Simulation summary

[r²SCAN] α-quartz SiO2 (P3221), Hg on Si's site, net spin 0 μB at charge 0 and 1 μB at charge -1, in a metastable form at charge -1: mass-weighted atomic displacement between the relaxed 0 and -1 charge states = 14.97 amu^½ Å, largest single-atom relaxation between charge states 0 and -1 = 1.46 angstrom
[r²SCAN] beta-Si3N4, vacancy-Si pair (V_N–Si_N), on N bonded to 3 Si at 1.74 Å on average and N bonded to 3 Si at 1.74 Å on average, magnetization 0 μB per cell at charge 0 and 1 μB per cell at charge -1, not the lowest-energy form at charge 0 (remark: one charge is never the lowest (negative U)): mass-weighted atomic displacement between the relaxed 0 and -1 charge states = 1.91 amu^½ Å, largest single-atom relaxation between charge states 0 and -1 = 0.16 angstrom
[DD-r2SCAN] 4H-SiC (P63mc), Se on C's site, on the hexagonal site of C, net spin 0 μB at charge +2 and 1 μB at charge +1: mass-weighted atomic displacement between the relaxed +2 and +1 charge states = 1.51 amu^½ Å, largest single-atom relaxation between charge states +2 and +1 = 0.22 angstrom
[r²SCAN] hexagonal GaN, Co in an interstitial position, total magnetic moment 3 μB for q = +2 and 2 μB for q = +1: mass-weighted atomic displacement between the relaxed +2 and +1 charge states = 1.49 amu^½ Å, largest single-atom relaxation between charge states +2 and +1 = 0.07 angstrom
[HSE] monoclinic HfO2 (P2_1/c), P substituting for O, O site, CN = 4 (Hf), d_avg = 2.20 Å, M = 0 μB (q = +3), 1 μB (q = +2), metastable at q = +2 (remark: it has rearranged away from the named sites; one charge is never the lowest (negative U)): mass-weighted atomic displacement between the relaxed +3 and +2 charge states = 3.38 amu^½ Å, largest single-atom relaxation between charge states +3 and +2 = 0.23 angstrom
[DD-r2SCAN] diamond cubic Si (Fd-3m), Nb in an interstitial position, total magnetic moment 2 μB for q = +1 and 1 μB for q = 0: mass-weighted atomic displacement between the relaxed +1 and 0 charge states = 1.03 amu^½ Å, largest single-atom relaxation between charge states +1 and 0 = 0.07 angstrom